Computed values

crystal  symmetry  case  theory  remark  result
rock salt MgO  -  Sc-for-Mg substitution neighboring a F-for-O substitution, charge 0, spin 1, about Cs symmetry, nucleus: Mg with 5 O at 2.03 to 2.14 Å, 2.93 Å from the atom with the most spin, mean of 2 alike  HSE06  the ground state is unsure  ²⁵Mg nuclear quadrupole coupling constant -3.18 MHz; asymmetry parameter η 0.46; spin density integrated over the atom's Voronoi cell 0.182 electrons; site-projected net spin of s character (PAW sphere) 0.028 electrons; p-projected spin magnetization within the atom's PAW sphere 0.018 electrons; d-projected spin magnetization within the atom's PAW sphere 0.006 electrons
one N atom replacing one O atom in amorphous Ga-Zn oxide (Ga:Zn atomic ratio 5:1)  -  average over 8 substitutional sites, each replaced O with 3 neighbouring Ga atoms  HSE06  a learned potential made the glass; not checked against measurements, and a related check on crystals missed  O vacancy filling energy relative to ½N<sub>2</sub> (q = 0 empty, q = -1 filled, E<sub>F</sub> at the CBM, negative if exothermic) -0.78 eV
trivalent silicon defect bonded to three oxygen atoms near the SiO<sub>2</sub>/Si(001) interface in model 2  -  2.6 Å into the amorphous SiO2 from interface 1, total charge 0, reaction: Si-Cl + H2O → Si-OH + HCl  RPBE + transition-state theory with a kT/h prefactor  one path at one site in one model; not checked against measurements  common logarithm of the forward rate coefficient in s⁻¹, with zero-point correction, at 125 °C -2.9; common logarithm of the forward rate coefficient in s⁻¹, with zero-point correction, at 400 °C 3.8; log10(k<sub>rev</sub>/s⁻¹) with zero-point energy correction at 125 °C -11.7; log10(k<sub>rev</sub>/s⁻¹) with zero-point energy correction at 400 °C -1.4
4H-SiC(000-1)–H (one H per topmost C) after F substitution at 6.1 sites per nm²  -  removal of one surface atom as CF4(g), simulation cell with a 0.98 nm² cross-section parallel to the surface  rev-vdW-DF2//r²SCAN+rVV10  not checked against measurements; a rebuilt layer, which a real surface needn't reach; an upper bound; on the hexagonally stacked one of this polytype's two terraces  ΔE<sub>removal</sub> at the most favorable site found, with any ligands drawn from the surface 13.85 eV
outward diffusion of H at the Sc-terminated ScSi(010) surface  -  axes c < a < b, the most weakly bound atom of an adsorbed layer of 10.3 H atoms/nm² (6 per cell), with the others left on the surface, from its most stable site 2.15 to 4.3 Å deep to that up to 2.15 Å deep  r²SCAN+rVV10 on rescaled rev-vdW-DF2 geometries  not checked against measurements  effective barrier for the overall process, ZPE not included 0.91 eV
clean Ir(111) surface  -  recoil ejection of Ir from the surface, one recoil event of 9.783 eV, momentum normal to the surface and toward the vacuum, outermost Ir held to the surface by 9 Ir–Ir bonds, 0.76 nm² cell at 0 K  r²SCAN molecular dynamics  -  normal translational energy E<sub>n</sub> of Ir at time 190.19 fs 0.80 eV; normal translational energy E<sub>n</sub> of Ir at time 250.19 fs 0.52 eV
reaction Ru(C2H5)(Cp)* → Ru(C2H5)* + (Cp)* on Ru(10-11)  -  -  harmonic transition-state theory on rev-vdW-DF2  this method missed its lab check on barriers; the barrier may be too low, as DFT didn't follow the whole path  lg(k<sub>rev</sub>/s⁻¹) at 300 °C, site-normalised, unit coverages 5.0
TiAl  P4/mmm, No. 123  self-supporting film (orientation (111), thickness 1.85 nm), 8 atomic layers thick, indices refer to the four-atom unit cell  PBEsol on rescaled r²SCAN geometries  this method missed its lab check on elements' work functions  workfunction ϕ 4.39 eV
In-Ga-Zn oxide (amorphous, 1:1:2 metal atomic ratio)  -  O atom (bonded to 2 In and 1 Zn at 1.97 to 2.16 Å), defect-free, melt-quenched sample 8  HSE06 on r²SCAN geometries  such values missed their lab check; a learned potential made the glass  NQCC C_Q for ¹⁷O 3.99 MHz
a-Y<sub>2</sub>O<sub>3</sub>  -  one Ar atom, site of lowest insertion energy in one supercell, nearest atom of the unperturbed glass 1.41 Å from its center, tightest contact Ar–Y 2.78 Å  r²SCAN+rVV10  not checked against measurements; a learned potential made the glass; bonds of the glass change  dissolution energy (referenced to the free gas, negative if favorable) 1.30 eV; change in zero-point energy on dissolution 0.03 eV
H<sub>2</sub>O<sub>2</sub>-mediated oxidation of the SiGe model compound Ge(SiH<sub>3</sub>)(OH)<sub>2</sub>–H at the Ge–H bond in water  -  multistep oxidation in 1 M etchant with 3 extra explicit solvent waters  ωB97M-V/C-PCM//B3LYP-D4  this method missed its lab check; in ωB97M-V/SMD it lies below a neighboring minimum, so is no barrier from that side  Gibbs free energy of the first transition state (Ge-O bond formation and 2 H transfers) relative to the separated reactants at 25 °C 84.2 kJ/mol
aqueous-phase scission of the molybdenum–oxygen bond in MoO<sub>2</sub>(OH)-OMoO<sub>2</sub>OH (a molecular model for MoO<sub>3</sub>) by the HF<sub>2</sub>⁻ ion  -  2 additional explicit water molecules, 1 M etchant, pathway in which the metal first binds the incoming group  ωB97M-V/C-PCM//B3LYP-D4  this method missed its lab check; the change with temperature is unreliable; the metal has fewer neighbors than in many solids, so may react far more easily than its film; the metal may hold too few waters; ωB97M-V's barriers on metals are below measured ones; forms with a further bridge, which can be much lower, were left out  log10 of the Eyring rate constant per bond (s⁻¹) at 80 °C and 1 M etchant 5.7
aqueous-phase reaction of HF with SiH<sub>2</sub>(SiH<sub>3</sub>)-SiH<sub>3</sub> (Si cluster model) that breaks the Si-Si bond  -  with 1 more explicit water and 1 M etchant, adduct-forming associative path  LC-ωPBE-D3(BJ)/SMD//B3LYP-D4  this method missed its lab check  reactant-complex free energy at 25 °C, referenced to the free reactants 22.5 kJ/mol; relative Gibbs energy of TS1 (Si-F bond forming and H transfer, 25 °C, separated reactants taken as zero) 159.2 kJ/mol; Gibbs free energy of TS2 (Si–Si cleavage and H transfer) relative to the separated reactants at 25 °C 162.5 kJ/mol; G<sub>rel</sub> of the product complex (25 °C, reference: infinitely separated reactants) -39.7 kJ/mol
isolated manganese adatom on the (111) surface of gold subjected to 1.5% tensile biaxial strain  -  -  transition-state theory on r²SCAN+rVV10  not checked against measurements; only a scale, as the barrier is under 3 kT  site-to-site jump frequency per path along the easiest direction at 25 °C 2.1e+11 s⁻¹; site-to-site jump frequency per path along the easiest direction at 100 °C 3.5e+11 s⁻¹; site-to-site jump frequency per path along the easiest direction at 250 °C 6.3e+11 s⁻¹; site-to-site jump frequency per path along the easiest direction at 400 °C 8.7e+11 s⁻¹
Al<sub>2</sub>O<sub>3</sub> (amorphous, clean surface)  -  etch step NF3(g) → 2 F (each on 1 Al) + NF (on 2 Al and 2 O), with the surface's Al-O formed, and Al-O parted (NF3 breaking its N-F bond), computational cell spanning 1.11 nm² in the surface plane  r²SCAN+rVV10  one patch of a glass that a learned potential made  scissile F–N bond length in the transition structure 1.61 Å
gaseous SeMe(NHMe)  -  name: methyl(methylamido)selenium  G0W0@ωB97X-D3(BJ)//ωB97X-D3(BJ)  not checked against measurements  electron binding energy of occupied level 11, numbered downward from the highest with degenerate levels taken together 22.1 eV; electron binding energy of occupied level 12, numbered downward from the highest with degenerate levels taken together 23.8 eV; electron binding energy of occupied level 13, numbered downward from the highest with degenerate levels taken together 27.8 eV
amorphous HfO<sub>2</sub> film on amorphous InGa<sub>3</sub>Zn<sub>2</sub>O<sub>8</sub>  -  O atom (bonded to 2 Ga at 1.81 to 1.88 Å and 1 Zn at 1.93 Å; 3.2 Å from the defect's centre; 5.6 Å into the amorphous InGa3Zn2O8 from the other interface) at an O vacancy with added N (charge -1; 6.2 Å into the amorphous InGa3Zn2O8 from the interface) in a stack  PBEsol ΔSCF on HSE06 geometries  atoms' shifts narrowly missed their lab check; one small model of the interface; includes a wider rearrangement of the stack  O 1s binding energy shift with respect to the same atom without the defect -0.32 eV; initial-state component of the O 1s CLS vs. the same atom in the defect-free cell -0.33 eV; final-state relaxation contribution to the O 1s BE shift vs. the same atom with no defect 0.01 eV
2H-AlN  -  Li-for-Al substitution, net magnetization 3 μB (q = +1), 2 μB (q = 0), metastable geometry for q = 0  DD-r²SCAN  the spin is unsure; the carrier changes its orbital on the way; such barriers missed their lab check, and real ones can be far lower  activation barrier for capture of a hole at charge 0, Marcus model 0.01 eV
the reaction Al(C2H5)* → Al* + C2H5* on Al/Cu-terminated θ-CuAl2(101)  -  -  harmonic transition-state theory on r²SCAN+rVV10//rev-vdW-DF2  the same calculation in rev-vdW-DF2 missed its lab check on barriers  log₁₀ of the forward rate constant k<sub>f</sub> (s⁻¹) at 200 °C 4.0; log₁₀ of the forward rate constant k<sub>f</sub> (s⁻¹) at 300 °C 5.4; log₁₀ of the forward rate constant k<sub>f</sub> (s⁻¹) at 400 °C 6.4; lg(k<sub>rev</sub>/s⁻¹) at 300 °C, site-normalised, unit coverages 5.5
a-Ga-Zn-O (cation ratio Ga:Zn = 2:1)  -  Ga atom (bonded to 4 O; 3.65 Å from the defect) at an O vacancy (charge +2; the missing O was bonded to 2 Ga and 1 Zn; nearest metals Ga at 2.3 Å, Zn at 2.3 Å, Ga at 2.4 Å, Ga at 3.1 Å and Ga at 3.4 Å)  r2SCAN  not checked against measurements; a learned potential made the glass; without the cell's charged background, about 0.2 eV higher per unit of positive charge; with the core hole its sign may differ  initial-state ΔBE(Ga 1s) vs. the Ga mean in the defect-free film 0.41 eV; ΔE<sub>B</sub>(Ga 1s, initial state) with respect to the same site in the defect-free cell 0.61 eV
a-In-Zn-O (cation ratio In:Zn = 5:1)  -  O atom (bonded to 3 In; 2.70 Å from the defect) at interstitial H (charge +1; as a hydroxyl; nearest metals In at 2.6 Å, In at 2.7 Å, In at 2.7 Å, In at 2.8 Å and In at 2.8 Å)  LAK on r²SCAN geometries  such values missed their lab check; a learned potential made the glass  NQCC C_Q for ¹⁷O 4.34 MHz
cubic Sc<sub>2</sub>O<sub>3</sub>  Ia-3, No. 206  N-for-O substitution, spin magnetic moments of 1 and 0 μB in charge states 0 and -1, respectively  HSE06  such values missed their lab check  relaxation energy in charge state 0, from the equilibrium geometry of charge state -1 1.13 eV; electron–phonon coupling strength (Huang–Rhys factor) in charge state 0, from the geometry of charge state -1 20; effective phonon energy at charge 0, 0/-1 configuration coordinate 50 meV; relaxation energy in charge state -1, from the equilibrium geometry of charge state 0 1.19 eV; electron–phonon coupling strength (Huang–Rhys factor) in charge state -1, from the geometry of charge state 0 20; effective phonon energy at charge -1, 0/-1 configuration coordinate 55 meV
(-111)-oriented monoclinic ZrO<sub>2</sub> after surface hydroxylation (4.5 × 10¹⁴ OH/cm² in bridging sites)  -  intact adsorbed RuCpEt(CO)2, coverage 0.75 × 10¹⁴ cm⁻²  r²SCAN on r²SCAN+rVV10 geometries  -  change in vacuum level on adsorption (after minus before) -0.78 eV
m-HfO<sub>2</sub>  -  W-for-Hf substitution neighboring a Mg-for-Hf substitution, charge -2, spin 1, about C1 symmetry, nucleus: Hf with 7 O at 2.06 to 2.25 Å, 3.41 Å from the atom with the most spin  PBEsol on HSE06 geometries  hardly checked against measurements for such a metal; the isotropic part lacks core polarization  isotropic hyperfine coupling constant of ¹⁷⁷Hf 10.2 MHz; axial part (A∥ − A<sub>iso</sub>)/2 of the ¹⁷⁷Hf hyperfine tensor -0.28 MHz